First-principles data

rev-vdW-DF2 predicts that NiP2GeSe6 [C2] has a crystallographic density Dx of 4.785 g cm⁻³, a mean nearest-neighbour (NN) spacing of 2.325 Å, a cell length a of 6.348 Å, a b of 11.03 Å, a cell parameter along the c axis of 6.911 Å and an interaxial angle β in the conventional cell of 107.0 degrees. r²SCAN gives ordered Ge0.375Si0.625 [Cmm2] a cell volume per atom of 21.0 A^3/atom. PBEsol+U predicts that NbFeSb [F-43m] (+6.75% shear strain between [001] and [110]) has a softest optical mode frequency at q = 0 (negative if unstable) of 204.4 cm-1. r²SCAN predicts that Sr (strontium) [Im-3m] has a bulk elastic modulus of 11 GPa. When Sr (Fm-3m) is measured, the bulk modulus is 11.6 GPa (298 K, isothermal). r²SCAN predicts that Ge4Si [R-3m] has a stiffness matrix element C33 of 171.5 GPa, a stiffness matrix element C44 of 53.01 GPa, a Poisson's ratio (Voigt–Reuss–Hill average) of 0.195, an empirically predicted hardness HV of 8.880 GPa, a polycrystalline P-wave velocity of 5.704 km/s and an isotropic aggregate VS of 3.513 km/s. PBE predicts that GeSi4C4Sn [Imm2] (+3% biaxial strain in the (001) plane) (remark: doubtful: the k-mesh, or the interpolation on it, may be too coarse) has an electronic density of states near the Fermi level (within about 0.2 eV) of 0.141 states/eV per atom. LDA gives Cd4Mg2S3Te3 [P3m1] a hole conductivity effective mass (directional harmonic mean) of 0.258 m_e. PBEsol gives SnGeTe2 [P4/mmm] a cell volume per atom of 28.5 A^3/atom.